Calculated properties

Within r²SCAN+rVV10, the reaction Al(dmae)2* + F* + Hdmae(g) → Al(dmae)3* + HF(g) (dmae = 2-dimethylaminoethoxide) at a top Al atom (originally bonded to 3 F and 3 O) on fluorinated α-Al2O3(0001), with 10.2 F per nm² (in a rebuilt form of the surface, 1.37 nm² cell) (remark: not checked against measurements; the surface has many rebuilt forms, and lower ones may exist) is found to have a ΔE_rxn for the ligand-uptake step of -0.19 eV.